Task: estimate the DFT (LDA) result for a sheet of MoSeTe (space group P21/m) (2 layers).
Answer: workfunction 4.79 eV

Q: What does PET-OMAD-S (machine-learned potential) give for Ge substituting for As in GaAlAsSb (space group R3m) (under +0.8% of biaxial strain in the (0001) plane (on the ordered crystal's own axes), 1 in 7)?
A: The substitutional energy is 1.02 eV.